Computed values

ordered Hf0.25Ti0.75O2 (space group P422), at the lattice parameters of HfZr3O8 | HSE06 | strong optical absorption onset E_onset at 10 μm⁻¹ 4.020 eV | 589 nm reflectivity 17.37 % | index of refraction at 589 nm 2.429 | optical constant k at λ = 589 nm 0.000 | index of refraction at 193 nm 2.346 | optical constant k at λ = 193 nm 1.389
La2GaAl2Sn (space group Ama2) | r2SCAN | volume per atom 25.7 Å3/atom
Mn1 S4 Y2 (space group Fd-3m), +2% strain applied along the [001] axis | rSCAN | net magnetic moment μ 0.71 Bohr magnetons per atom
Mo4 Nb3 Ru2 (space group P-3m1) | MACE-MPA-0 (machine-learned potential) | bulk modulus K 275 GPa